1. Au₆LiAg in Cmmm: hybrid DFT (HSE06) energy of formation -0.2 eV/atom
2. ordered MgSb₁.₅As₀.₅ in C2: rVV10 energy of formation -0.2 eV/atom
3. ZrSnSe₄ in C2/m: r2SCAN+rVV10 energy of formation -0.9 eV/atom
4. ordered LaAuSb₀.₅P₀.₅ in P3m1: DFT (PBEsol) energy of formation -1.0 eV/atom
5. ordered GaAs₀.₇₅Sb₀.₂₅ in P4̄m2: r2SCAN+SOC energy of formation -0.4 eV/atom
6. TaPd₂Ga in P4/mmm: MACE-MPA-0 (machine-learned potential) energy of formation -0.5 eV/atom
7. ordered GeSe₀.₅Te₀.₅ in R3m: r2SCAN+rVV10 energy of formation -0.1 eV/atom
8. BaSnF6 in R-3m: DFT (PBEsol) energy of formation -3.1 eV/atom
9. PdCo₈ in I4/mmm: DFT (PBEsol) energy of formation 0.0 eV/atom
10. ordered Pt₂Si₀.₅Ge₀.₅ in Imma: WC (remark: doubtful: it includes the strain energy of another functional's geometry) energy of formation -0.4 eV/atom
11. Ga2Al2PSb2As in C2: DFT (PBEsol) energy of formation -0.3 eV/atom
12. SrMg₆Y in P4/mmm: DFT (r2SCAN) energy of formation 0.0 eV/atom
13. BaAg₂Si₂ in I4/mmm: r2SCAN+SOC energy of formation -0.3 eV/atom
14. ZnAl₂SnO₆ in R3: DFT (r2SCAN) energy of formation -2.5 eV/atom
15. Mo2PtNi in Pmm2: DFT (PBEsol) energy of formation -0.2 eV/atom
16. InGa₃Al₂As₆ in P3m1: DFT (PBEsol) energy of formation -0.3 eV/atom
17. K₆B₂Sb₂AsP in P1: SevenNet-l3i5 (machine-learned potential) energy of formation -0.3 eV/atom
18. Ti₆AgSn in P6̄m2: DFT (LDA) (remark: doubtful: it includes the strain energy of another functional's geometry) energy of formation -0.1 eV/atom
19. TiRuCoGa in F4̄3m: hybrid DFT (HSE06) energy of formation -0.7 eV/atom
20. FrK₃Cl₄ in Cmmm: DFT (PBEsol) energy of formation -2.0 eV/atom
21. Hf₂VCN₂ in Cm: DFT (r2SCAN) energy of formation -1.0 eV/atom
22. MgAl₅ in P6̄2m: hybrid DFT (HSE06) (remark: doubtful: it includes the strain energy of another functional's geometry) energy of formation 0.1 eV/atom
23. BaAl₂S₄ (barium aluminum sulfide) in I422: RPA@r2SCAN energy of formation -1.9 eV/atom
24. Zr₃Rh₆Fe₂Co in C2/m: DFT (LDA) (remark: not the ground state; doubtful: it includes the strain energy of another functional's geometry) energy of formation -0.5 eV/atom